Simulation summary

We ran ωB97X-D3(BJ) on the gas-phase oxidative addition Rh(EtCp)(CO) + HBr → RhH(EtCp)Br(CO) and found that its Br–H distance in the product (broken bond) is 2.75 Å, its BO_Mayer(Br–H) of the broken bond in the product is 0.00, its d(Rh–Br) of the new bond in the product is 2.45 Å, its Mayer's bond order for the new rhodium-bromine bond in the reaction product is 0.84, its d(Rh–H) of the new bond in the product is 1.54 Å and its Mayer's bond order for the new rhodium-hydrogen bond in the reaction product is 0.85.